Simulation summary

diamond cubic silicon (space group Fd-3m), Au_Si-H_i associate, charge +1, spin 1/2, about C1 symmetry, nucleus: Si with 4 Si at 2.34 to 2.36 Å, 6.05 Å from the atom with the most spin by r2SCAN on HSE06 geometries (remark: the isotropic part lacks core polarization) → isotropic ²⁹Si hyperfine coupling a -18.8 MHz, axial ²⁹Si hyperfine coupling b (A∥ = a + 2b) -4.70 MHz